amorphous SiO2 surface model (OH coverage = 4.1 nm⁻²), band of the O-H stretch of hydrogen-bonded OH bonded to Si (the higher in wavenumber of 2 such; one mode per cell) at the reacting site before the step O-H* + SiH3(NiPr2) → O-SiH3* + HNiPr2, 1.5 nm² cell by PBEsol (remark: one small patch, and a learned potential made the glass) => mean length of the stretching bonds 0.994 Å
hydroxylated wurtzite ZnO(0001), with 5.6 bridging OH per nm², band of the symmetric C-H stretch of CH3 bonded to Si (3 modes per cell) at the reacting site after the step O-H* + SiMe3(NMe2) → O-SiMe3* + HNMe2, 1.1 nm² cell by r2SCAN+rVV10 (remark: the slab has an unscreened polarization field; the product may have lower forms) => mean length of the stretching bonds 1.096 Å, Cartesian force constant between the bond's two atoms (along the bond) 29.6 eV/Å²